Q: What does PET-MAD-S 1.6 (machine-learned potential) give for a (10-10)-oriented Cu3Mg2Si surface (space group P6_3/mmc) (8.6 Å film)?
A: The surface energy is 1.39 J/m².

Q: What does r²SCAN give for the (110) surface of cubic BAs (space group F-43m) (5.1 Å film)?
A: The surface energy is 1.64 J/m².

Q: What does PW91 give for a (001)-oriented anatase hafnium dioxide surface (7.9 Å film) (remark: doubtful: it includes the strain energy of another functional's geometry)?
A: The surface energy is 1.27 J/m².

Task: estimate the LDA result for a (010)-oriented Co2CrO6Pd3 surface (space group C2/m) (12.8 Å film) (remark: doubtful: it includes the strain energy of another functional's geometry).
Answer: surface energy 1.93 J/m²

Q: What does GGA-PBEsol give for a (001)-oriented GeO4Ti surface (space group I4_1/a) (5.1 Å film) (remark: doubtful: the cells may differ in a second way, such as a distortion that only some of them made, so their differences needn't come from the stated change)?
A: The surface energy is 0.56 J/m².

Task: estimate the PET-OMat-S (machine-learned potential) result for a (11-20)-oriented AuPdSn2 surface (space group P-3m1) (6.3 Å film).
Answer: surface energy 0.65 J/m²

Q: What does rev-vdW-DF2 give for a (11-20)-oriented C2NbSc surface (space group R-3m) (6.4 Å film) (remark: doubtful: it includes the strain energy of another functional's geometry)?
A: The surface energy is 3.12 J/m².

Task: estimate the MACE-MPA-0 (machine-learned potential) result for a (110)-oriented CuNi surface (space group P4/nmm) (7.0 Å film).
Answer: surface energy 2.02 J/m²